Calculated properties

reaction HCl* → Cl* + H* on Al/Cu-terminated η2-CuAl(001) (axes b < c < a) | harmonic transition-state theory on r2SCAN+rVV10//rev-vdW-DF2 (remark: the same calculation in rev-vdW-DF2 missed its lab check on barriers) | decadic logarithm of the forward rate coefficient in s⁻¹ at 200 °C: 12.3 | decadic logarithm of the forward rate coefficient in s⁻¹ at 300 °C: 12.3 | decadic logarithm of the forward rate coefficient in s⁻¹ at 400 °C: 12.3 | 300 °C reverse rate constant per site at unit coverages, log10(k/s⁻¹): -2.0 | log10 γ at 300 °C, γ = reaction probability per gas-surface collision: -0.1
Ru(acac)2(CO)2* → Ru(acac)(CO)2* + acac* (acac = acetylacetonate) on Ru(10-15) with a preadsorbed B layer of 10.6 per nm², 1.69 nm² cell, acac: acetylacetonate | harmonic transition-state theory on RPBE//rev-vdW-DF2 (remark: the surface itself rearranges; the barrier may be too high, as the path starts above the reactants' lowest state; the search may have missed a lower arrangement of the layer; DFT didn't follow the whole path; may be too fast, as any rise to the separated fragments isn't counted) | decadic logarithm of the forward rate coefficient in s⁻¹ at 200 °C: 2.3 | decadic logarithm of the forward rate coefficient in s⁻¹ at 300 °C: 4.0 | decadic logarithm of the forward rate coefficient in s⁻¹ at 400 °C: 5.2
RhCl3* → RhCl2* + Cl* on Rh(111) already carrying 23.8 × 10¹⁴ B adatoms/cm², slab area 1.01 × 10⁻¹⁴ cm² per cell | harmonic transition-state theory on optB88-vdW//rev-vdW-DF2 (remark: the same calculation in rev-vdW-DF2 missed its lab check on clean surfaces' barriers; the surface itself rearranges; the layer rearranges into a lower form than its reference; an adsorbed state may be short-lived; it may split as it lands; the layer has a lower arrangement that the search missed; the saddle has no imaginary mode on a rigid slab; counts from the reactant's rearranged layer; the saddle is mainly another motion than the bond's breaking; may be too fast, as any rise to the separated fragments isn't counted) | decadic logarithm of the forward rate coefficient in s⁻¹ at 200 °C: 12.2 | decadic logarithm of the forward rate coefficient in s⁻¹ at 300 °C: 12.3 | decadic logarithm of the forward rate coefficient in s⁻¹ at 400 °C: 12.3
loss of one H atom from adsorbed CH2N to the Al/Ru-terminated RuAl(110) surface, leaving HCN* and H* | harmonic transition-state theory on RPBE//rev-vdW-DF2 | decadic logarithm of the forward rate coefficient in s⁻¹ at 200 °C: 5.8 | decadic logarithm of the forward rate coefficient in s⁻¹ at 300 °C: 7.1 | decadic logarithm of the forward rate coefficient in s⁻¹ at 400 °C: 8.0 | 300 °C reverse rate constant per site at unit coverages, log10(k/s⁻¹): 3.9
surface reaction CHCHCH(a) → C2H2(a) + CH(a) on NiSi(010) terminated by both Ni and Si atoms (cell with b < a < c) | harmonic transition-state theory on rev-vdW-DF2 (remark: this method missed its lab check on barriers; the barrier may be too low, as DFT didn't follow the whole path) | decadic logarithm of the forward rate coefficient in s⁻¹ at 200 °C: 3.7 | decadic logarithm of the forward rate coefficient in s⁻¹ at 300 °C: 5.4 | decadic logarithm of the forward rate coefficient in s⁻¹ at 400 °C: 6.5 | 300 °C reverse rate constant per site at unit coverages, log10(k/s⁻¹): 3.6
reaction Hf(cyclo[CCHCHCHCH])(NH)Cl* → Hf(cyclo[CCHCHCHCH])(NH)* + Cl* on Hf/N-terminated HfN(100) | harmonic transition-state theory on RPBE//rev-vdW-DF2 | decadic logarithm of the forward rate coefficient in s⁻¹ at 200 °C: 3.5 | decadic logarithm of the forward rate coefficient in s⁻¹ at 300 °C: 5.2 | decadic logarithm of the forward rate coefficient in s⁻¹ at 400 °C: 6.3 | 300 °C reverse rate constant per site at unit coverages, log10(k/s⁻¹): 7.0
the reaction CH3C(CH3)NCCH3* → CH3C(CH3)N* + CH3C* on Al-terminated NiAl(100) | harmonic transition-state theory on optB88-vdW//rev-vdW-DF2 (remark: the same calculation in rev-vdW-DF2 missed its lab check on barriers; a structure isn't fully relaxed) | decadic logarithm of the forward rate coefficient in s⁻¹ at 200 °C: 7.1 | decadic logarithm of the forward rate coefficient in s⁻¹ at 300 °C: 8.4 | decadic logarithm of the forward rate coefficient in s⁻¹ at 400 °C: 9.4 | 300 °C reverse rate constant per site at unit coverages, log10(k/s⁻¹): -3.4
splitting of chemisorbed Mo(C6H6) into a molybdenum adatom and adsorbed C6H6 on Mo(321) | harmonic transition-state theory on RPBE//rev-vdW-DF2 (remark: an adsorbate's ring lies on the surface, and has nearly left its metal) | decadic logarithm of the forward rate coefficient in s⁻¹ at 200 °C: 9.2 | decadic logarithm of the forward rate coefficient in s⁻¹ at 300 °C: 9.9 | decadic logarithm of the forward rate coefficient in s⁻¹ at 400 °C: 10.4
ZrCpCl3 + AlCl2 → ZrCpCl2 + AlCl3 reaction on Al-terminated ZrAl3(110) in the D0_23 structure, all species adsorbed | harmonic transition-state theory on rev-vdW-DF2 (remark: this method missed its lab check on barriers; no saddle was found on the path) | log10(kf/s⁻¹) at 200 °C, per site at unit coverages: 11.8 | log10(kf/s⁻¹) at 300 °C, per site at unit coverages: 12.0 | log10(kf/s⁻¹) at 400 °C, per site at unit coverages: 12.2 | 300 °C reverse rate constant per site at unit coverages, log10(k/s⁻¹): 7.9
the reaction NH3* + O* → NH2* + OH* on Ir(111) precovered with 6.8 CN per nm², 1.03 nm² cell | harmonic transition-state theory on r2SCAN+rVV10//rev-vdW-DF2 (remark: the same calculation in rev-vdW-DF2 missed its lab check on clean surfaces' barriers; the layer rearranges into a higher form than its reference, and a lower one may exist; the search may have missed a lower arrangement of the layer) | log10(kf/s⁻¹) at 200 °C, per site at unit coverages: -1.6 | log10(kf/s⁻¹) at 300 °C, per site at unit coverages: 1.1 | log10(kf/s⁻¹) at 400 °C, per site at unit coverages: 3.0 | 300 °C reverse rate constant per site at unit coverages, log10(k/s⁻¹): 7.9
the reaction Si2Cl6* → SiCl2SiCl3* + Cl* on Si-terminated tetragonal MoSi2(112) precovered with 12.1 F per nm², 1.24 nm² cell | harmonic transition-state theory on rev-vdW-DF2 (remark: this method missed its lab check on clean surfaces' barriers; the surface itself rearranges; the layer rearranges into a higher form than its reference, and a lower one may exist; may include a further rebuilding of the surface; may be too fast, as any rise to the separated fragments isn't counted) | decadic logarithm of the forward rate coefficient in s⁻¹ at 200 °C: -38.1 | decadic logarithm of the forward rate coefficient in s⁻¹ at 300 °C: -29.4 | decadic logarithm of the forward rate coefficient in s⁻¹ at 400 °C: -23.4 | log10 of the reactive sticking probability at 300 °C, assuming no blocking by the layer: -42.0
dissociation of adsorbed C2H4 into 2 adsorbed CH2 on Si-terminated HfSi(210) (b < c < a setting) | harmonic transition-state theory on optB88-vdW//rev-vdW-DF2 (remark: the same calculation in rev-vdW-DF2 missed its lab check on barriers) | decadic logarithm of the forward rate coefficient in s⁻¹ at 200 °C: -1.3 | decadic logarithm of the forward rate coefficient in s⁻¹ at 300 °C: 1.0 | decadic logarithm of the forward rate coefficient in s⁻¹ at 400 °C: 2.6 | 300 °C reverse rate constant per site at unit coverages, log10(k/s⁻¹): -1.7 | log10 γ at 300 °C, γ = reaction probability per gas-surface collision: -7.4